DFT (PBEsol) run on dimanganese boride (I4/mcm), S_B, substitution level 1/8 finished: substitution energy = 1.6 eV
hybrid DFT (HSE06) run on Zr₂ScMg (1 1 0) surface (P4mm), film thickness 4.5 Å finished: calculated band gap = 0.0 eV